{"compound": "[Co(C2H4NO2)3]⁻(aq)", "system": "octahedral, quartet, ligand bound by 3 amine N and 3 carboxyl O; ligand, in any protonation state: glycinate", "method": "B3LYP-D4/C-PCM with no outer waters", "shortest bond length from Co to the ligand's carboxyl O [Å]": 2.124, "longest bond length from Co to the ligand's carboxyl O [Å]": 2.129, "shortest bond length from Co to the ligand's amine N [Å]": 2.166, "longest bond length from Co to the ligand's amine N [Å]": 2.174}